Computed values

Formula & Space group & Functional & Electron-phonon resistivity at 300 K (SOC included) [uOhm cm] & Conduction-electron mean free path at 300 K with spin-orbit effects included [nm] \\
\hline
ScMgAu2 & Fm-3m & phonons alone in PBEsol, at 300 K, with spin-orbit coupling & 18.23 & 5.8 \\
Pt4AsTe2 & R3m & phonons alone in PBEsol, at 300 K, with spin-orbit coupling & 29.13 & 6.1 \\
cubic Hf1 Os2 Zr1 & Fm-3m, No. 225 & phonons alone in PBEsol, at 300 K, with spin-orbit coupling & 4.77 & 53.5 \\
D022 TaNi$_{3}$ & - & phonons alone in PBEsol, at 300 K, with spin-orbit coupling & 9.77 & 14.2 \\
tetragonal Nb2 Re3 Ta2 & I4/mmm, No. 139 & phonons alone in PBEsol, at 300 K, with spin-orbit coupling & 7.03 & 27.0 \\
trigonal Hf3 Ir2 Os4 Sc3 & P-3m1, No. 164 & phonons alone in PBEsol, at 300 K, with spin-orbit coupling & 2.86 & 76.1 \\
Ru3OsSi4 & Im-3m & phonons alone in PBEsol, at 300 K, with spin-orbit coupling & 5.03 & 37.9 \\
CaPt2AuB & P4mm & phonons alone in PBEsol, at 300 K, with spin-orbit coupling & 8.73 & 30.7 \\